compound, case, method, remark, final-state (screening) contribution to the O 1s binding energy shift from the substrate line [eV]
"hydroxylated wurtzite ZnO(0001), with 5.6 bridging OH per nm²", "surface O atom (bonded to 2 Zn, and to Sn of the adsorbate; 0.2 Å above the adsorbate-free surface's top heavy atom) beside the adsorbed product of the step O-H* + Sn(OMe)4 → O-Sn(OMe)3* + MeOH, coverage 0.92 per nm²", r²SCAN ΔSCF on r²SCAN+rVV10 geometries, "its lab check passed, but had no case like this; the slab has an unscreened polarization field; the product may have lower forms", 0.06